amorphous phase of In-Ga-Zn-O with 3:2:1 cation stoichiometry, O atom (bonded to 2 In and 1 Ga; 2.75 Å from the defect) at an O vacancy with one H 2.4 Å away (charge -1; as H on metal; the missing O was bonded to 1 In, 1 Ga and 2 Zn; the metals nearest to the vacant site are In at 1.7 Å, In at 1.9 Å, Ga at 2.5 Å, In at 2.5 Å and In at 3.4 Å)
functional: LAK on r²SCAN geometries
remark: such values missed their lab check; a learned potential made the glass; it may ionize in a larger cell; metals trap two of the electrons, and in HSE06 such forms are almost never as stable as charge +1
¹⁷O C_Q: 3.61 MHz

amorphous In-Ga-O with In:Ga = 1:5, O atom (bonded to 1 In and 2 Ga; 1.76 Å from the defect) at interstitial H (charge +1; as a hydroxyl; nearest metals Ga at 2.5 Å, In at 2.6 Å, Ga at 2.6 Å, Ga at 2.7 Å and In at 2.8 Å)
functional: DFT-r2SCAN
remark: such values missed their lab check; a learned potential made the glass
¹⁷O C_Q: 4.88 MHz
asymmetry parameter η of the electric field gradient tensor: 0.31

amorphous In-Ga-O with In:Ga = 2:1, O atom (bonded to 3 In at 2.04 to 2.05 Å), defect-free, quenched sample 7
functional: LAK on r²SCAN geometries
remark: such values missed their lab check; a learned potential made the glass
¹⁷O C_Q: 4.88 MHz

amorphous Ga-Zn oxide (Ga:Zn = 5:1), O atom (bonded to 3 Ga; 3.62 Å from the defect) at an O vacancy (charge 0; the missing O was bonded to 1 Ga and 2 Zn; nearest metals Ga at 1.5 Å, Zn at 1.6 Å, Zn at 2.5 Å, Ga at 3.2 Å and Ga at 3.5 Å)
functional: DFT-r2SCAN
remark: such values missed their lab check; a learned potential made the glass
¹⁷O C_Q: 5.01 MHz
asymmetry parameter η of the electric field gradient tensor: 0.46

amorphous In-Ga-O with In:Ga = 1:2, O atom (bonded to 1 In and 2 Ga at 1.85 to 2.11 Å), defect-free, quenched sample 4
functional: r²SCAN with semicore states
remark: such values missed their lab check; a learned potential made the glass
¹⁷O C_Q: 5.39 MHz

amorphous Ga-Zn-O with Ga:Zn = 2:1, O atom (bonded to 2 Ga and 1 Zn; 3.84 Å from the defect) at an O vacancy with one H 4.1 Å away (charge -1; as H on metal; the missing O was bonded to 2 Ga and 1 Zn; the metals nearest to the vacant site are Zn at 1.3 Å, Ga at 1.4 Å, Ga at 2.5 Å, Ga at 3.3 Å and Ga at 3.7 Å)
functional: HSE06 on r²SCAN geometries
remark: such values missed their lab check; a learned potential made the glass; metals trap two of the electrons; includes a lasting rearrangement of the glass
¹⁷O C_Q: 5.48 MHz

amorphous In-Ga-Zn oxide (In:Ga:Zn = 2:3:1), O atom (neighbours Ga at 1.81 Å (which has 4 O), In at 2.14 Å (5 O), In at 2.17 Å (4 O); 3.38 Å from the defect) at an O vacancy (charge 0; the missing O was bonded to 3 In; nearest metals In at 1.8 Å, In at 2.0 Å, In at 2.5 Å, Zn at 3.4 Å and Ga at 3.5 Å)
functional: HSE06 on r²SCAN geometries
remark: such values missed their lab check; a learned potential made the glass
¹⁷O C_Q: 4.43 MHz
asymmetry parameter η of the electric field gradient tensor: 0.50

amorphous Ga-Zn oxide (Ga:Zn = 1:1), O atom (bonded to 2 Ga and 1 Zn; to 2 Ga and 2 Zn without the defect; 2.52 Å from the defect) at interstitial H (charge -1; as H on metal; nearest metals Zn at 1.6 Å, Zn at 2.2 Å, Zn at 2.4 Å, Zn at 2.8 Å and Ga at 2.8 Å)
functional: HSE06 on r²SCAN geometries
remark: such values missed their lab check; a learned potential made the glass; usually not the lowest form at this charge; includes a lasting rearrangement of the glass
¹⁷O C_Q: 5.59 MHz